Calculated properties

formula	symmetry	theory	result	experiment
rhombohedral ZnTi(BO₃)₂	R-3, no. 148	r²SCAN	theoretical density 4.21 g/cc; cohesive energy (E_coh) 6.16 eV atom⁻¹	-
monoclinic GePSeS₂	P2₁/c, no. 14	r2SCAN+D4	theoretical density 3.48 g/cc; energy above the convex hull of competing phases 41 meV atom⁻¹	-
hexagonal lanthanum beryllium silicide LaBeSi	P6₃/mmc, no. 194	r²SCAN	theoretical density 4.75 g/cc; energy above the convex hull of competing phases -16 meV atom⁻¹; cohesive energy (E_coh) 4.74 eV atom⁻¹; N(EF) 0.48 per eV per atom	-
orthorhombic rubidium niobium molybdenum oxide RbNbMoO₆	Ima2, no. 46	r²SCAN	theoretical density 4.36 g/cc; energy above the convex hull of competing phases 12 meV atom⁻¹; cohesive energy (E_coh) 5.80 eV atom⁻¹	-
alpha-NaOH	Cmcm	rev-vdW-DF2	theoretical density 2.05 g/cc; energy above the convex hull of competing phases 9 meV atom⁻¹	density = 2.03 g/cm³
tetragonal lanthanum ruthenium hydride La₂RuH₄	I4/mmm, no. 139	r²SCAN	theoretical density 6.67 g/cc; energy above the convex hull of competing phases 35 meV atom⁻¹; N(EF) 0.08 per eV per atom	-
triclinic GaN₄O₄F₇	P1, no. 1	r2SCAN+D4	theoretical density 2.58 g/cc; energy above the convex hull of competing phases -4 meV atom⁻¹	-
tetragonal Mo₅B₄C	P-4m2, no. 115	r²SCAN	theoretical density 8.56 g/cc; energy above the convex hull of competing phases 40 meV atom⁻¹; cohesive energy (E_coh) 6.46 eV atom⁻¹; N(EF) 0.39 per eV per atom	-
LiPd5P	P4/mmm	r²SCAN	theoretical density 9.20 g/cc; energy above the convex hull of competing phases 24 meV atom⁻¹; cohesive energy (E_coh) 4.09 eV atom⁻¹; N(EF) 0.33 per eV per atom	-
orthorhombic intermetallic Ca₅Lu₃Ni₄	Pmm2, no. 25	r²SCAN	theoretical density 4.95 g/cc; cohesive energy (E_coh) 3.72 eV atom⁻¹; N(EF) 0.765 per eV per atom	-
Au3NbSe4	P-43m	r2SCAN+rVV10	theoretical density 7.69 g/cc; energy above the convex hull of competing phases 106 meV atom⁻¹; cohesive energy (E_coh) 3.95 eV atom⁻¹	-
T2-MgAl₂C₂	-	r²SCAN	theoretical density 2.98 g/cc; energy above the convex hull of competing phases -35 meV atom⁻¹; cohesive energy (E_coh) 5.01 eV atom⁻¹	-